Compound, System, Functional, ⁶⁹Ga nuclear quadrupole coupling eQV_zz/h [MHz], Spin-up minus spin-down electron count in the atom's Voronoi cell [electrons]
GaN, "magnesium at the gallium position paired with calcium at the gallium position (Mg(Ga)–Ca(Ga)), charge 0, spin 1, about C1 symmetry, nucleus: Ga with 4 N at 1.93 to 1.94 Å, 1.93 Å from the atom with the most spin", PBEsol on HSE06 geometries, 8.44, -0.002